Simulation summary

Formula	System	Functional	Remark	Result
SnSSe/PtSe2 van der Waals bilayer in AbC BcA stacking, upper SnSSe layer with S facing PtSe2, Se facing vacuum and Sn in between	stacking sequence read from the bottom up, capital letters denote anions, lattice-matched by strain	rev-vdW-DF2	not checked against measurements	potential step ΔV (upper minus lower vacuum) 226.6 mV; interlayer shear mode of rigid layers 17.2 cm⁻¹; rigid-layer LBM frequency 29.8 cm⁻¹
a parallel bilayer of CdI2-type ZnCl2 on PtS2 in AbC CaB stacking	sites lettered from the bottom, anions in capitals, strained to a common lattice	HSE06-D3(BJ) on r2SCAN+rVV10 geometries	not checked against measurements	potential step ΔV (upper minus lower vacuum) 49.2 mV
5-layer stack of InSe in AbbA BccB AbbA CaaC AbbA stacking	bottom-up stacking notation, uppercase anions	HSE06-D3(BJ) on r2SCAN+rVV10 geometries	not checked against measurements	potential step ΔV (upper minus lower vacuum) -0.6 mV; vertical 2D polarization (up is positive) -0.005 pC/m
double-layer MoSSe with AbA BcB stacking order and S-terminated outer surfaces (planes S, Mo, Se, Se, Mo, S)	under 4 GPa of vertical compressive stress, atomic planes lettered upward, capitals mark anions	rev-vdW-DF2	not checked against measurements	potential step ΔV (upper minus lower vacuum) -79.6 mV; interlayer shear mode of rigid layers 29.8 cm⁻¹; rigid-layer LBM frequency 51.3 cm⁻¹; splitting between the two highest valence bands at K 100 meV; ΔV (electrostatic potential averaged over atomic sites, top layer − bottom layer) -73.5 mV
a bilayer of H-WSeTe (Se-W-Te from the bottom) in AbA CaC stacking	sites lettered from the bottom, anions in capitals	optB86b-vdW	not checked against measurements	potential step ΔV (upper minus lower vacuum) 1307.7 mV; interlayer shear mode of rigid layers 13.1 cm⁻¹; rigid-layer LBM frequency 23.6 cm⁻¹
untwisted (0°) bilayer of MgCl2 atop HfS2 with the stacking sequence AbC AbC	stacking sequence read from the bottom up, capital letters denote anions, lattice-matched by strain	HSE06-D3(BJ) on r2SCAN+rVV10 geometries	not checked against measurements	potential step ΔV (upper minus lower vacuum) 67.5 mV
bilayer of BiTeCl (Te-Bi-Cl from the bottom) in AbC AcB stacking	bottom-up stacking notation, uppercase anions	HSE06-D3(BJ) on r2SCAN+rVV10 geometries	not checked against measurements	potential step ΔV (upper minus lower vacuum) -2072.3 mV
a bilayer of GaSe-type Ga2SSe (S-Ga-Ga-Se from the bottom) in AbbA CbbC stacking	sites lettered from the bottom, anions in capitals	rev-vdW-DF2	not checked against measurements	potential step ΔV (upper minus lower vacuum) 491.6 mV; interlayer shear mode of rigid layers 14.9 cm⁻¹; rigid-layer LBM frequency 26.1 cm⁻¹